Simulation summary

Within hybrid DFT (HSE06), Bi on Ti's site in anatase TiO2 [I41/amd] (in its lowest form at each charge) (remark: it may have changed its form; not checked against measurements) is found to have a change in formation energy at -2% biaxial strain in the (001) plane (charge -1, Fermi level at the valence band top) of 437 meV.
A silicon antisite on the nitrogen site paired with nitrogen-site oxygen (Si_N–O_N) in β-Si₃N₄ (ground-state configuration in each charge state) was studied in hybrid DFT (HSE06) (remark: it may have changed its form; not checked against measurements), where its change in formation energy at -2% biaxial strain in the (001) plane (charge -2, Fermi level at the valence band top) equals 695 meV.
Within hybrid DFT (HSE06), Cu on Al's site in rhombohedral LaAlO3 [R-3c] (in its lowest form at each charge) (remark: rough, as the host's stress is far from linear; the supercell may bias an open shell's anisotropy; it may have changed its form; not checked against measurements) is found to have a change in formation energy at -2% biaxial strain in the (001) plane (charge 0) of 127 meV.
Within hybrid DFT (HSE06), the indium vacancy (V_In) in ZnGaInO₄ [P2/m] (cations ordered, energetically most favourable configuration at each charge) (remark: the supercell may bias an open shell's anisotropy; a charge isn't stable at this strain; not checked against measurements) is found to have a change in formation energy at -2% biaxial strain in the (001) plane (charge -2, Fermi level at the valence band top) of -20 meV.
Within DFT (PBEsol), aluminum-site cobalt (Co_Al) in theta-Al₂Cu (remark: it may have changed its form; not checked against measurements) is found to have a change in formation energy at -2% biaxial strain in the (001) plane of -92 meV.
Within hybrid DFT (HSE06), Au on Ga's site in wurtzite GaN [P63mc] (in its lowest form at each charge) (remark: it may have changed its form; not checked against measurements) is found to have a change in formation energy at -2% biaxial strain in the (001) plane (charge 0) of 97 meV.
Within hybrid DFT (HSE06), a hydrogen interstitial defect paired with oxygen-site fluorine (Hᵢ–F_O) in monoclinic HfO₂ [P2₁/c] (ground-state configuration in each charge state) (remark: it may have changed its form; not checked against measurements) is found to have a change in formation energy at -2% biaxial strain in the (001) plane (charge 0) of 2 meV.
The oxygen vacancy paired with oxygen-site chlorine (V_O–Cl_O) in monoclinic ZrO₂ (ground-state configuration in each charge state) was studied in hybrid DFT (HSE06) (remark: the supercell may bias an open shell's anisotropy; a charge isn't stable at this strain; not checked against measurements), where its change in formation energy at -2% biaxial strain in the (001) plane (charge +2, Fermi level at the valence band top) equals 231 meV.
As on Si's site next to a vacancy of C in 4H-SiC [P63mc] (in its lowest form at each charge) was studied in hybrid DFT (HSE06) (remark: a charge isn't stable at this strain; not checked against measurements), where its change in formation energy at -2% biaxial strain in the (001) plane (charge 0) equals -95 meV.
Within hybrid DFT (HSE06), a silicon antisite on the hafnium site (Si_Hf) in hafnon (HfSiO₄) (ground-state configuration in each charge state) (remark: the supercell may bias an open shell's anisotropy; it may have changed its form; a charge isn't stable at this strain; not checked against measurements) is found to have a change in formation energy at -2% biaxial strain in the (001) plane (charge -1, Fermi level at the valence band top) of -133 meV.
An oxygen interstitial paired with an oxygen interstitial (Oᵢ–Oᵢ) in corundum (Al₂O₃) (ground-state configuration in each charge state) was studied in hybrid DFT (HSE06) (remark: the supercell may bias an open shell's anisotropy; a charge isn't stable at this strain; not checked against measurements), where its change in formation energy at -2% biaxial strain in the (001) plane (charge +1, Fermi level at the valence band top) equals 1193 meV.